First-principles data

formula & space group & system & theory & result \\
\hline
AlRu$_{2}$Ta$_{2}$ & P4/mbm & - & LDA & average DOS within approximately ±0.2 eV of the Fermi level 0.725 states/eV per atom \\
MgSr$_{4}$S$_{5}$ & I4/mmm & - & PBEsol & electron effective mass m* 0.43 m_0 \\
AsNS2F6 & C2/m & at 4 GPa & r²SCAN+D3(BJ) & mean atomic volume 13 Å³ per atom \\
Fe$_{5}$VS$_{8}$ & Pm & at 5 GPa & mBEEF & average DOS within approximately ±0.4 eV of the Fermi level 0.559 states/eV per atom \\
ordered Ta$_{0.75}$Nb$_{0.25}$Ru & I4/mmm & +1.6% uniaxial strain along [110] & vdW-DF3-opt2 & theoretical E$_{g}$ 0.0 eV \\
Cu$_{2}$W$_{3}$Ta & Cmmm & - & optPBE-vdW & mean atomic volume 15 Å³ per atom \\
Al$_{2}$K$_{2}$O$_{2}$TeS & Pmm2 & - & SevenNet-0 (machine-learned potential) & heat of formation -1.5 eV per atom \\
ordered Sb$_{2}$S$_{1.5}$SeTe$_{0.5}$ & P3m1 & +1.5% uniaxial strain along [1-100], other dimensions held & BEEF-vdW & ΔE vs. the undeformed cell 1.143 meV atom⁻¹; uniaxial normal stress (compression negative) 0.764 GPa \\